compound & space group & case & method & result \\
\hline
Ta3NbRh4In2 & Amm2 & +1.6% (010) biaxial strain & WC & density of states within about 0.2 eV of the Fermi energy 0.735 states/eV per atom \\
Zr2TiMoN4 & I4/mmm & - & mBEEF & density of states within about 0.2 eV of the Fermi energy 0.593 states/eV per atom \\
Pt4SiP & R-3m & - & TM & density of states within about 0.2 eV of the Fermi energy 0.785 states/eV per atom \\
RuZn2Ga & P63/mmc & - & DFT-PBEsol & density of states within about 0.2 eV of the Fermi energy 0.444 states/eV per atom; GH 45.15 GPa; Hill-averaged Young's modulus 121.9 GPa; elastic constant C11 228.9 GPa; elastic constant C12 131.3 GPa; elastic constant C13 78.90 GPa \\
La3As2Se & Immm & - & DFT-PBEsol & density of states within about 0.2 eV of the Fermi energy 0.311 states/eV per atom; GH 42.03 GPa; Hill-averaged Young's modulus 106.0 GPa; Hill-averaged Poisson ratio 0.261; longitudinal acoustic velocity (polycrystalline average) 4.521 km s⁻¹; transverse sound velocity vt of the polycrystalline aggregate 2.572 km s⁻¹ \\
Er2SbSe & R-3m & - & DFT (r2SCAN) & density of states within about 0.2 eV of the Fermi energy 2.604 states/eV per atom; avg. Fermi velocity vF 0.389 10⁵ m/s; DOS spin polarization near EF -97.16 %; largest single-site spin moment (m_max) 2.529 μB \\
SrPtGa & P63/mmc & - & vdW-DF2 & density of states within about 0.2 eV of the Fermi energy 0.607 states/eV per atom \\
Hf2C & P-3m1 & - & AM05 & density of states within about 0.2 eV of the Fermi energy 0.647 states/eV per atom; avg. Fermi velocity vF 3.302 10⁵ m/s \\